Simulation summary

## GaPt6Ba2As (R-3m, No. 166), (11-20) surface plane, 10.0 Å slab
HSE06 hybrid DFT results
density of states within about 0.2 eV of the Fermi energy: 0.363 states/eV per atom

## TaW5Mo4 (P4/mmm), (110) surface, 8.9 Å film
r2SCAN+rVV10+SOC results
density of states within about 0.2 eV of the Fermi energy: 0.717 states/eV per atom

## CuZn3Ga (Cmcm), (010) surface, 5.7 Å film
HISS results
remark: doubtful
density of states within about 0.2 eV of the Fermi energy: 0.208 states/eV per atom

## NiLa2 (C2/m, No. 12)
TM results
density of states within about 0.2 eV of the Fermi energy: 1.198 states/eV per atom

## CuP4 (P21/c, No. 14), (0 1 0) surface plane, 4.8 Å slab
WC results
density of states within about 0.2 eV of the Fermi energy: 0.425 states/eV per atom

## In5Se (Cm)
DFT-LDA results
density of states within about 0.2 eV of the Fermi energy: 0.379 states/eV per atom

## InCuO3 (R3m, No. 160)
r2SCAN+D4 results
density of states within about 0.2 eV of the Fermi energy: 0.349 states/eV per atom

## PdSe (R3m, No. 160), (11-20) surface plane, 5.3 Å slab
r2SCAN meta-GGA results
density of states within about 0.2 eV of the Fermi energy: 0.590 states/eV per atom

## Ba5O4 (I4/m, No. 87)
OFR2 results
density of states within about 0.2 eV of the Fermi energy: 0.347 states/eV per atom

## Ni3PdGeSi (P3m1, No. 156), (11-20) surface plane, 5.9 Å slab
r2SCAN meta-GGA results
density of states within about 0.2 eV of the Fermi energy: 0.649 states/eV per atom

## Zn2AuTi (F-43m, No. 216), (1 1 0) surface plane, 8.8 Å slab
DFT-LDA results
density of states within about 0.2 eV of the Fermi energy: 0.650 states/eV per atom

## hcp Ca, (0001) surface plane, 9.6 Å slab
OFR2 results
remark: doubtful
density of states within about 0.2 eV of the Fermi energy: 1.490 states/eV per atom

## IrRu (P-3m1, No. 164)
optB88-vdW results
density of states within about 0.2 eV of the Fermi energy: 0.886 states/eV per atom
average Fermi velocity: 5.188 10⁵ m/s

## Au2NiSb6 (P-31m, No. 162)
optB88-vdW results
density of states within about 0.2 eV of the Fermi energy: 0.393 states/eV per atom

## VNi2Al (P4/mmm), (110) surface, 5.6 Å film
r2SCAN meta-GGA results
remark: doubtful: the cells may be in different spin or electronic states, so their differences needn't come from the stated change
density of states within about 0.2 eV of the Fermi energy: 0.855 states/eV per atom

## GaIr2CaSi (P4/nmm, No. 129), (1 0 0) surface plane, 8.2 Å slab
SCAN+rVV10 results
density of states within about 0.2 eV of the Fermi energy: 0.422 states/eV per atom

## Ta3Zr2Ge4 (P21/c, No. 14), (0 1 0) surface plane, 13.9 Å slab
GGA-PBEsol results
density of states within about 0.2 eV of the Fermi energy: 0.476 states/eV per atom

## ZnCuHf4 (P4/mcc, No. 124), (1 0 1) surface plane, 7.9 Å slab
HSE06 hybrid DFT results
density of states within about 0.2 eV of the Fermi energy: 0.727 states/eV per atom

## Mg5Sb (Cmmm, No. 65), (1 0 0) surface plane, 4.4 Å slab
DFT-LDA results
density of states within about 0.2 eV of the Fermi energy: 0.531 states/eV per atom

## RhIr3 (Pm-3m, No. 221), (1 1 1) surface plane, 8.8 Å slab
DFT-LDA results
remark: doubtful
density of states within about 0.2 eV of the Fermi energy: 1.162 states/eV per atom

## Ti2CoAl (R3m), (11-20) surface, 4.3 Å film
GGA-PBEsol results
density of states within about 0.2 eV of the Fermi energy: 1.235 states/eV per atom
spin polarization around the Fermi energy: -1.71 %
maximum local spin moment: 0.587 μB

## Pt2TaSSe5 (Cm, No. 8), atomically thin sheet, number of layers: 1
HSE06+D3(BJ) results
density of states within about 0.2 eV of the Fermi energy: 0.319 states/eV per atom

## Ga2Pt2SrBa (P-3m1, No. 164)
HSE06 hybrid DFT results
density of states within about 0.2 eV of the Fermi energy: 0.457 states/eV per atom

## Ni8W (I4/mmm, No. 139), (0 0 1) surface plane, 5.3 Å slab
WC results
density of states within about 0.2 eV of the Fermi energy: 1.572 states/eV per atom